First-principles data

Formula & Symmetry & System & Theory & ¹⁴N nuclear quadrupole coupling constant [MHz] & Spin density integrated over the atom's Voronoi cell [electrons] \\
\hline
wurtzite AlN & P63mc & Ca on Al's site next to Sc on Al's site, charge +1, spin 1, about Cs symmetry, nucleus: N with 3 Al at 1.90 to 1.94 Å and 1 Ca at 2.22 Å, with the most spin, mean of 2 alike & r2SCAN on HSE06 geometries & 4.67 & 0.694 \\